First-principles data

[DFT-HSE06] 4H-silicon carbide [P6_3mc], substitutional Cl on the C site adjacent to substitutional N on the C site, 4H polytype, charge -1, spin 1/2, on the hexagonal site of C and the hexagonal site of C, about C1 symmetry, nucleus: C with 4 Si at 1.88 to 1.89 Å, 4.42 Å from the atom with the most spin: isotropic ¹³C hyperfine coupling a = 23.6 MHz, axial ¹³C hyperfine coupling b (A∥ = a + 2b) = 1.45 MHz, net spin on the atom (in its Voronoi cell) = 0.016 electrons, net s spin on the atom (in its PAW sphere) = 0.003 electrons, net p spin on the atom (in its PAW sphere) = 0.008 electrons
[PBEsol on HSE06 geometries] cubic carbon (C) [Fd-3m], substitutional Na, charge 0, spin 3/2, about Td symmetry, nucleus: C with 4 C at 1.54 to 1.55 Å, 2.54 Å from the atom with the most spin, mean of 12 alike: isotropic ¹³C hyperfine coupling a = 3.34 MHz, axial ¹³C hyperfine coupling b (A∥ = a + 2b) = -0.41 MHz, net spin on the atom (in its Voronoi cell) = 0.014 electrons